Simulation summary

Crystal	Symmetry	Case	Theory	Remark	Substitution energy [eV]
La6 P2 Se3 Sn1	P-1	Cl substituting for Se (site 1 of 2), 1 out of 9	r2SCAN meta-GGA	-	0.5
S2 Te3 Y6 Zn1	C2/m	Cl substituting for S, 1 out of 6	DFT (PBEsol)	-	1.4
weberite-type MgAg2InF7	-	Hg substituting for In, 1 out of 4	WC	doubtful: it includes the strain energy of another functional's geometry	3.7
C4 Ti2 V1 W1	P-1	Mo substituting for W, 1 out of 4	r2SCAN meta-GGA	-	0.0
Hf1 S3	P21/m	Mo substituting for Hf, 1 out of 8	SCAN	doubtful: it includes the strain energy of another functional's geometry	3.9
Ag6 Al4 Y1	P-6m2	In substituting for Ag (11-fold site), 1 out of 18	rev-vdW-DF2	doubtful: it includes the strain energy of another functional's geometry	0.3
B2 N1 Rh2 Sr1	I4/mmm	Ca substituting for Sr, 1 out of 5	r2SCAN+D3(BJ)-ATM	-	-0.2
Li1 Nb1 O3	Pm	N substituting for O (2-fold site), 1 out of 18	HSE06 hybrid DFT	doubtful: it includes the strain energy of another functional's geometry	5.4